DFT results

## the gas-phase reaction HfCl4 + cyclo[OSiH2OSiH2] → Hf(OSiH2OSiH2Cl)Cl3, second reactant: a molecular model of a siloxane ring of two Si; surface modeled: silica
transition-state theory with Eckart tunneling on PW6B95-D3(BJ)//ωB97X-D3(BJ) results
remark: not checked against measurements; overstated, as the saddle lies below the reactants
log₁₀[k∞(100 °C)/(cm³ molec⁻¹ s⁻¹)]: -9.6
log₁₀[k∞(200 °C)/(cm³ molec⁻¹ s⁻¹)]: -9.7
log₁₀[k∞(300 °C)/(cm³ molec⁻¹ s⁻¹)]: -10.0
log₁₀[k∞(400 °C)/(cm³ molec⁻¹ s⁻¹)]: -10.5

## fourth intermediate in the aqueous cleavage of the Si-N bond of Si(NH2)3-NHSiH3 (a cluster model of silicon nitride) by OH⁻ with N(CH3)4⁺, 3 further explicit waters, etchant at 1 mol/L, its parts already together, associative path; at this point: adduct
ωB97M-V/SMD//B3LYP-D4 results
bond order (Wiberg) of the Si–N linkage to the departing fragment: 0.41
IAO charge on the central Si atom: 1.69 e
IAO charge on the leaving N: -0.96 e
new-bond Si–O Wiberg index: 0.89